Compound & Symmetry & Theory & Formation energy [eV per atom] \\
\hline
orthorhombic CeU$_{3}$O$_{8}$ & Cmmm & HSE06 & -3.8 \\